compound & space group & system & theory & remark & result \\
\hline
trigonal PbRuTeO$_{6}$ & P312 & at 10 GPa & PBEsol+DMFT & - & maximum PM-phase persistent d-shell moment 1.625 μ_B; maximum short-time (τ = 0) d-shell moment 2.009 μ_B \\
BaSr2Al4O9 & R-3m & - & MACE-MPA-0+D3(BJ) (machine-learned potential) & without LO-TO splitting & highest phonon wavenumber at q = 0 (without LO–TO splitting) 752 cm⁻¹ \\
spinel CdIn$_{2}$O$_{4}$ & - & - & DFT-LDA & - & calculated bandgap energy 0.93 eV \\
cubic RuPdSi & F-43m & - & SCAN & - & DOS within ~0.2 eV of E$_{F}$ 0.649 states/eV per atom; Fermi-surface average of v$_{F}$ 5.522 10⁵ m/s \\
Bi2As2STe5 & R3m & - & B3PW91 & - & calculated bandgap energy 1.06 eV \\
trigonal ordered In$_{0.5}$Al$_{1.5}$NAs & P3m1 & -1% biaxial strain in the (11-20) plane & GGA-PBEsol & - & DOS within ~0.2 eV of E$_{F}$ 0.080 states/eV per atom; strain energy E$_{s}$ 1.887 meV atom⁻¹; mean in-plane stress (negative in compression) -1.688 GPa \\
trigonal WTaNb$_{2}$C$_{2}$ & P3m1 & - & r2SCAN meta-GGA & - & E$_{form}$ -0.52 eV per atom \\
orthorhombic MgInNO & Pmc2$_{1}$ & - & mBJ & doubtful & hole effective mass (harmonic mean over directions) 1.832 m_e \\
trigonal SrBeAsH & P3m1 & - & r2SCAN meta-GGA & - & volume 16.3 Å^3/atom \\
trigonal BaScZn$_{2}$Ge$_{2}$ & P-3m1 & - & r2SCAN meta-GGA & - & DOS within ~0.2 eV of E$_{F}$ 0.565 states/eV per atom; ħω_p (directional average) 3.250 eV; bare in-plane plasma frequency ω$_{p}$,ab 3.644 eV; (ρλ)_avg over directions 20.17 10⁻¹⁶ Ω m²; ab-plane ρ × λ 16.58 10⁻¹⁶ Ω m² \\
In3GaSe2S2 & R3m & -1% biaxial strain in the (0001) plane & PET-OMat-S+D3(BJ) (machine-learned potential) & - & volume 26.2 Å^3/atom \\
Rb2TeCl4I2 & I4/m & - & r2SCAN-L & - & average electron effective mass 0.68 m_e \\